Computed values

When orthorhombic MoCa₂BaN₄ (Pbca) is calculated with r²SCAN, the Ba 5p orbital occupancy per atom is 5.9, the occupied Ba 5p band center relative to the valence band maximum is -11.67 eV, the Mo 4d orbital occupancy per atom is 4.1, the occupied Mo 4d band center relative to the valence band maximum is -3.09 eV, the N 2p orbital occupancy per atom is 4.4 and the occupied N 2p band center relative to the valence band maximum is -1.55 eV.
We ran r²SCAN+U+rVV10 on Rb2AgCuCl6 (I4/mmm) and found that its Cl 3p orbital occupancy per atom is 5.6 and its mean energy of the filled chlorine 3p states measured from the Fermi level is -2.40 eV.